Simulation summary

Q: What does HSE06 give for the vacancy–Al complex (V(C)–Al(C)) in diamond (C) (charge 0, spin 1/2, about Cs symmetry, nucleus: Al with 6 C at 1.98 to 2.06 Å, part of the defect, 2.06 Å from the atom with the most spin) (remark: the isotropic part lacks core polarization)?
A: The aluminum-27 A-tensor principal value closest to zero is -78.4 MHz, the intermediate-magnitude principal value of the ²⁷Al hyperfine tensor is -82.9 MHz and the aluminum-27 A-tensor principal value with the largest magnitude is -85.7 MHz.

Task: estimate the rev-vdW-DF2 result for the reaction Co(tmeda)Cl2(g) + CH3CH2OH(g) → Co(s) + tmeda(g) + CH3CHO(g) + 2 HCl(g) (tmeda: tetramethylethylenediamine) (remark: this method missed its lab check, putting depositions too far uphill).
Answer: electronic reaction energy ΔEr 1.48 eV, Gibbs free energy of reaction at 200 °C and 1 bar partial pressure of each gas -0.21 eV, Gibbs free energy of reaction at 300 °C and 1 bar partial pressure of each gas -0.49 eV and Gibbs free energy of reaction at 400 °C and 1 bar partial pressure of each gas -0.77 eV

Task: estimate the rev-vdW-DF2 result for the band of the O-H stretch of hydrogen-bonded OH bonded to two Al (the lower in wavenumber of 2 such; one mode per cell) at the reacting site before the step O-H* + O-Hf(OH)3* → (O)2Hf(OH)2* + H2O (earlier: HfCl4 binds at O-H and loses Cl as HCl, then H2O replaces the grafted group's Cl with OH, releasing HCl (three times)) on hydroxylated α-Al2O3(0001), with 15.3 bridging OH per nm² (1.4 nm² cell) (remark: not checked against measurements).
Answer: integrated IR absorption intensity per cell, polarised along the surface normal 120 km/mol

Task: estimate the LDA result for wz-Al₀.₆₇Sc₀.₃₃N:Ca,Hf with 4.17% Ca and 4.17% Hf as percentages of all cation sites (fully relaxed, single Al₂₈Sc₁₆Hf₂Ca₂N₄₈ SQS, single domain) (remark: not checked against measurements).
Answer: piezoelectric constant e33 3.00 C/m², piezoelectric constant e31 -0.81 C/m², piezoelectric constant e15 -0.26 C/m² and effective e31 of a clamped film -3.40 C/m²